Formula	Symmetry	Case	Method	Remark	Result	measured
silver bismuth oxide Ag2BiO3	Pnn2	electron transport	r²SCAN + SOC	The undoped crystal's own electrons and holes change the coefficient by 10 μV/K or more up to 10¹⁹ per cm³ at 900 K, and the second set's often at heavier doping and lower temperature too. Those values, of which some even have their sign reversed, hang on the gap, and on giving electrons and holes the same relaxation time. r2SCAN usually makes a gap too narrow. HSE06 gives these bands a gap of 1.50 eV	S (600 K, doping 1e+18 cm⁻³) -718 μV K⁻¹; S (600 K, doping 1e+19 cm⁻³) -527 μV K⁻¹; S (600 K, doping 1e+20 cm⁻³) -329 μV K⁻¹; S (600 K, doping 1e+21 cm⁻³) -136 μV K⁻¹	-
copper palladium oxide CuPdO2	Pmna	-	r2SCAN	-	phonon contribution to the Helmholtz free energy (T = 50 K) 64 meV atom⁻¹; phonon contribution to the Helmholtz free energy (T = 100 K) 63 meV atom⁻¹; phonon contribution to the Helmholtz free energy (T = 200 K) 53 meV atom⁻¹; phonon contribution to the Helmholtz free energy (T = 298 K) 36 meV atom⁻¹; phonon contribution to the Helmholtz free energy (T = 600 K) -52 meV atom⁻¹; phonon contribution to the Helmholtz free energy (T = 1000 K) -224 meV atom⁻¹	-
wurtz-kesterite Li2ZnSnS4	-	-	r2SCAN	-	nz 2.122; refractive index for polarisation parallel to the b-axis 2.169; n (E ∥ a) 2.172	-
beryllium zinc tin arsenide BeZnSn2As4	I-4	electron transport	r²SCAN + SOC	The undoped crystal's own electrons and holes change the coefficient by 10 μV/K or more up to 10¹⁸ per cm³ at 900 K, and the second set's often at heavier doping and lower temperature too. Those values hang on the gap, and on giving electrons and holes the same relaxation time. r2SCAN usually makes a gap too narrow. HSE06 gives these bands a gap of 1.09 eV	S (600 K, doping 1e+18 cm⁻³) -449 μV K⁻¹; S (600 K, doping 1e+19 cm⁻³) -274 μV K⁻¹; S (600 K, doping 1e+20 cm⁻³) -146 μV K⁻¹; S (600 K, doping 1e+21 cm⁻³) -83 μV K⁻¹	-
neighborite (NaMgF3)	-	calculated at 300 K	r2SCAN	-	heat-carrier mean free path (median) 8.4 nm; median velocity of the phonons responsible for heat conduction 3.2 km/s; median lifetime of heat-carrying phonons 2.6 ps	-
AsOF	Cc	valence-band holes	HSE06 + SOC	-	(PF/τ)_max (300 K) 13 ×10¹⁰ W/(m K² s); (PF/τ)_max (600 K) 25 ×10¹⁰ W/(m K² s); (PF/τ)_max (900 K) 37 ×10¹⁰ W/(m K² s)	-
BaB4O7	Pnma	electrons	r²SCAN + SOC	-	S (900 K, doping 1e+18 cm⁻³) -745 μV K⁻¹; S (900 K, doping 1e+19 cm⁻³) -546 μV K⁻¹; S (900 K, doping 1e+20 cm⁻³) -349 μV K⁻¹; S (900 K, doping 1e+21 cm⁻³) -157 μV K⁻¹	-
Rh2As	Fm-3m	Rh 3d core level, reference: rhodium, in space group 225	r2SCAN	-	XPS binding energy referenced to EF 306.86 eV; core-electron binding energy shift (ΔCEBE) -0.34 eV; core-level shift in the initial-state approximation -0.63 eV; screening contribution to the core-level shift 0.29 eV	-
intermetallic Mg2Pt	I4/mcm	-	PBEsol + SOC	-	temperature coefficient of resistivity at 300 K 0.37 % per K; electrical resistivity at 77 K 1.4 μΩ-cm; electrical resistivity ρ at 300 K of a 8 nm wire oriented along the most favourable of the three axes 35 μΩ-cm; 300 K current-weighted mean free path of conduction electrons 22 nm; transport relaxation time τtr (Drude model, 300 K) 25 fs; electronic thermal conductivity from the Wiedemann–Franz law at 300 K 78 W m-1 K-1	-
yttrium nickel germanide YNiGe3	Cmmm	-	r2SCAN	-	median phonon energy weighted by contribution to the resistivity at 77 K 12 meV	-
alpha-Zn2V2O7	C2/c	holes	r²SCAN + SOC	-	S (300 K, doping 1e+18 cm⁻³) 649 μV K⁻¹; S (300 K, doping 1e+19 cm⁻³) 451 μV K⁻¹; S (300 K, doping 1e+20 cm⁻³) 257 μV K⁻¹; S (300 K, doping 1e+21 cm⁻³) 93 μV K⁻¹	-
Ca(HF2)2	Fddd	-	r2SCAN	-	formation energy relative to the convex hull 0.0 meV atom⁻¹; ρ 2.66 g/cm3	Ca(HF2)2 (phase not stated): density 2.613 g/cm³
Sr2FeSbO6	C2/m	-	r²SCAN+U	has imaginary modes	maximum imaginary frequency in the phonon spectrum (given as negative) -31 cm-1; maximum phonon wavenumber 767 cm-1	-
lanthanum copper manganese selenide LaCuMnSe3	P21/m	calculated at 300 K	r2SCAN	-	lattice thermal conductivity 1.4 W m-1 K-1; isotope-pure lattice thermal conductivity (LTC) 1.4 W m-1 K-1; phonon thermal conductivity κph in grains of size 100 nm 1.1 W m-1 K-1; phononic thermal diffusivity 0.77 mm²/s; ρc_v 1.76 MJ/(m³ K); heat-capacity-weighted relative anharmonic linewidth (% of phonon frequency) 4.9	-
yttrium copper sulfide YCu3S3	P-31m	-	r2SCAN	-	root-mean-square displacement of yttrium along the c axis at 298 K 0.083 angstrom; √⟨u_⊥c²⟩ of Y at 298 K 0.082 angstrom; root-mean-square displacement of copper along the c axis at 298 K 0.125 angstrom; √⟨u_⊥c²⟩ of Cu at 298 K 0.121 angstrom; root-mean-square displacement of sulfur along the c axis at 298 K 0.090 angstrom; √⟨u_⊥c²⟩ of S at 298 K 0.087 angstrom	-
SrAg(SO4)2	P-1	calculated at 300 K	r2SCAN	-	κL ∥ a (within one 100 nm grain) 1.7 W m-1 K-1; intragrain lattice thermal conductivity along b for a grain size of 100 nm 1.2 W m-1 K-1; c-axis κph within one 100 nm crystallite 1.2 W m-1 K-1	-